compound	space group	system	functional	result
ordered Hf0.5Zr0.5N	P-6m2	-	DFT-r2SCAN	average volume per atom 12.1 Å3/atom
O2PbZn	P4mm	+1% uniaxial strain along [100]	rev-vdW-DF2	energy relative to the unstrained structure 0.025 meV/atom; tension-positive uniaxial stress 0.054 GPa
AlGaInP3	P3m1	-	GFN1-xTB (tight binding)	average volume per atom 23.1 Å3/atom
LaNi2PbS6	Fm-3m	-	PET-OMat-S (machine-learned potential)	bulk modulus 86 GPa